Within r²SCAN, BaTeSe2 [P4mm] is found to have an average volume per atom of 32 A^3/atom.